Simulation summary

At the DFT (PBE) level, the corundum-type titanium(III) oxide(0001) surface [#167] (7.0 Å film) shows a WF of 2.50 eV. In the lab, Ti2O3 (R-3c) shows a work function of 3.9 eV (single crystal, (10-12) face, UHV cleaved).
At the DFT (PBE) level, the AlMnNiSi(1 1 0) surface [#216] (4.0 Å film) shows a net magnetization of 0.78 Bohr magnetons per atom.